Computed values

When the reaction GeCl4 → GeCl3* + Cl* (opening one of the surface's Si-O bonds) on dehydrated surface of amorphous SiO2 bearing strained, exposed Si centers and 1.4 free OH groups per square nanometer (1.45 nm² surface unit cell, gas-phase pressure of 10 Pa) is calculated with transition-state theory on HSE06-D3(BJ)//r2SCAN+rVV10 (remark: r2SCAN+rVV10 missed its lab check on sticking probabilities; one patch of a glass that a learned potential made; the product can fall back, so it assumes a further step that takes 1 s; the slab has a lower form; with estimated vibrations), the log10(r_net / s⁻¹) per site at 150 °C, competing reactions neglected is -1.0, the log10(r_net / s⁻¹) per site at 250 °C, competing reactions neglected is -3.2, the log10(r_net / s⁻¹) per site at 350 °C, competing reactions neglected is -4.8 and the log10(r_net / s⁻¹) per site at 450 °C, competing reactions neglected is -5.9.

When the reaction O-H* + MoCl5 → O-MoCl4* + HCl at a full inhibitor layer of trichloro(propyl)silane (bound by Si(nPr)Cl3 + H* → SiC3H7Cl2* + HCl; 2.7 per nm²) on amorphous Al2O3 with 7.2 OH per nm² (1.11 nm² cell, gas at 10 Pa) is calculated with transition-state theory on optB88-vdW//r2SCAN+rVV10 (remark: not checked against measurements; one patch of a glass that a learned potential made; the slab has a lower form; with estimated vibrations), the log10(r_net / s⁻¹) per site at 250 °C, competing reactions neglected is -4.5, the log10(r_net / s⁻¹) per site at 400 °C, competing reactions neglected is -3.7 and the log10(r_net / s⁻¹) per site at 550 °C, competing reactions neglected is -3.2.